Calculated properties

Ag1 O2 Pd1 (space group Pmmm), (001)-plane biaxial strain: -1% | DFT-PBEsol | density of states within about 0.2 eV of the Fermi level: 0.442 states/eV per atom | mean Fermi velocity: 3.260 10⁵ m/s | energy relative to the unstrained cell: 1.241 meV/atom | mean in-plane stress, positive in tension: -1.422 GPa